Simulation summary

elpasolite Rb₂NaYF₆ in Fm3̄m, (100)-oriented surface by r2SCAN meta-GGA -> surface energy 0.40 J/m2
Ba₃Sn₅ in Cmcm, (111)-oriented surface by DFT (PBEsol) -> surface energy 0.50 J/m2
Nb₄₈Si₁₅Sb in P1, (1̄11)-oriented surface by r2SCAN meta-GGA -> surface energy 2.39 J/m2
Sc2N in R-3m, (10-14) surface by DFT (PBEsol) -> surface energy 1.34 J/m2
Hf₄CuGe₄ in C2/m, (201̄)-oriented surface by r2SCAN meta-GGA -> surface energy 1.44 J/m2
GdNi2 in Fd-3m, (100) surface by r2SCAN meta-GGA -> surface energy 1.51 J/m2
indium vanadate in I4₁/amd, (110)-oriented surface by r2SCAN meta-GGA -> surface energy 0.82 J/m2
KAsSe₂ in Cc, (010)-oriented surface by r2SCAN meta-GGA -> surface energy 0.16 J/m2
Sc₃HfTa₂N₆ in Cmcm, (310)-oriented surface by r2SCAN meta-GGA -> surface energy 2.06 J/m2
MnAl₅ in P6̄2m, (101̄0)-oriented surface by r2SCAN meta-GGA -> surface energy 1.19 J/m2
Y₂Ge in P6̄2m, (112̄0)-oriented surface by r2SCAN meta-GGA -> surface energy 1.15 J/m2
ZrBe₈Sn₇As₁₂P₄ in P1, (010)-oriented surface by r2SCAN meta-GGA (remark: may be polar) -> surface energy 1.00 J/m2
OsSi2 in Cmce, (110) surface by r2SCAN+rVV10 -> surface energy 1.95 J/m2
Sc₂MgN in P6₃/mmc, (0001)-oriented surface by r2SCAN meta-GGA -> surface energy 1.10 J/m2
MgTi₃ in Pm3̄m, (100)-oriented surface by r2SCAN meta-GGA -> surface energy 1.54 J/m2
lithium thiogallate in I4̄2d, (102)-oriented surface by r2SCAN+rVV10 -> surface energy 0.74 J/m2